DFT results

| formula | symmetry | system | functional | remark | result |
|---|---|---|---|---|---|
| CdSr2Sb2 | Cmc21 | ε_[001] = +0.5%, uniaxial | PET-MAD-S 1.6 (machine-learned potential) | - | strain energy 0.059 meV atom⁻¹; uniaxial normal stress (compression negative) 0.116 GPa |
| InPdNi2 | P4/mmm | - | r²SCAN | without LO-TO splitting | maximum zone-center phonon frequency (no LO-TO splitting) 239 cm^-1 |
| black orthorhombic PbCsI3 | - | under biaxial strain of +1% in the (001) plane, other dimensions fixed | DD-RSH-CAM | - | theoretical minimum direct energy gap 3.898 eV |
| Ti4Zn | I4/mmm | - | GGA-PBEsol | without LO-TO splitting | maximum zone-center phonon frequency (no LO-TO splitting) 263 cm^-1 |
| AuPdCa2 | Immm | - | AM05 | - | density of states within about 0.4 eV of the Fermi energy 0.444 states/eV per atom |
| WYF6 | Fm-3m | - | HSE | - | average volume per atom 18.6 Å3/atom |
| GaYLa2 | P4/mmm | - | SCAN+rVV10 | - | average volume per atom 28.2 Å3/atom |
| Sn4AgCdMg2Sr2 | C222 | - | HSE | - | theoretical electronic band gap 0.00 eV |
| Sc2Te | I4/mmm | +1.5% isotropic strain within the (001) plane | r²SCAN | without LO-TO splitting | maximum zone-center phonon frequency (no LO-TO splitting) 276 cm^-1 |
| TiMo2Si3 | Amm2 | - | r²SCAN | - | theoretical electronic band gap 0.00 eV |
| CdMg2O3 | P-3m1 | - | GGA-PBEsol | - | polycrystalline shear modulus in the Voigt-Reuss-Hill approximation 83.59 GPa; polycrystalline Young's modulus (Hill) 212.1 GPa; elastic constant C11 267.3 GPa; elastic constant C12 91.26 GPa; elastic constant C13 89.78 GPa |
| WSi5C6 | P3m1 | - | GGA-PBEsol | - | elastic constant C33 519.8 GPa; elastic constant C44 116.1 GPa; Poisson's ratio νH in the Hill approximation 0.225; longitudinal acoustic velocity (polycrystalline average) 9.196 km/s; transverse sound velocity vt of the polycrystalline aggregate 5.481 km/s; Debye temperature ΘD from the average sound velocity 818.9 K |